First-principles data

Task: estimate the r2SCAN-D4//ωB97X-D3(BJ) result for the gas-phase dissociative electron attachment e⁻ + AlCpCl2 → AlCl2 + Cp⁻ (remark: not checked against measurements).
Answer: minimum energy thermochemically required for the reaction at 0 K 1.55 eV

Q: What does B2GP-PLYP-D3(BJ)//ωB97X-D3(BJ) give for the gas-phase dissociative electron attachment e⁻ + InHMe → InMe + H⁻ (remark: not checked against measurements)?
A: The minimum energy thermochemically required for the reaction at 0 K is 0.74 eV.

Task: estimate the PBE0-D3(BJ)//ωB97X-D3(BJ) result for the gas-phase electron-impact dissociative ionization e + POBr3 → POBr2⁺ + Br + 2e (remark: not checked against measurements).
Answer: minimum energy thermochemically required for the reaction at 0 K 11.50 eV

Task: estimate the CCSD(T)//ωB97X-D3(BJ) result for the gas-phase dissociative ionization e⁻ + SiFBrI → SiFI + Br⁺ + 2 e⁻ (remark: not checked against measurements).
Answer: minimum energy thermochemically required for the reaction at 0 K 13.76 eV